Simulation summary

formula	symmetry	method	result
NaCeBr4	C2/m	r2SCAN+rVV10	net magnetic moment 0.17 μB per atom
AcNiRhO6	P312, #149	r2SCAN+U shifted to the HSE06 gap	refractive index at long wavelengths 2.77; electronic permittivity 7.65; refractive index at 589 nm 3.71; birefringence at long wavelengths 0.163; birefringence at 589 nm 0.729; onset of direct absorption at 1 per μm 1.72 eV
KCoScBr6	C2, #5	r2SCAN+U+rVV10	field gradient Vzz (K) -0.73 ×10²¹ V/m²; field gradient's asymmetry (K) 0.02; quadrupole coupling size (K) 1.07 MHz; highest NQR line (K) 0.533 MHz; field gradient Vzz (Co) 7.68 ×10²¹ V/m²; field gradient's asymmetry (Co) 0.21
YNi4Zn2	I4/mmm, #139	r2SCAN	mean Bader charge (Y) 1.66 e; mean Bader charge (Ni) -0.45 e; mean Bader charge (Zn) 0.07 e
Sr2FeCrAsO3	P4/nmm, #129	r2SCAN	mean electron effective mass 1.90 electron masses
Sb4As3	R-3m, #166	r2SCAN+rVV10	reflectance (450 nm) 71 %; reflectance (550 nm) 65 %; reflectance (633 nm) 64 %; reflectance (650 nm) 64 %
Ca2Pd7GaP3	I-4m2	r2SCAN	permittivity at 633 nm (ε1) -0.92; permittivity at 633 nm (ε2) 15
Pd5AuAl	P4/mmm	r2SCAN	theoretical band gap with spin-orbit coupling 0.00 eV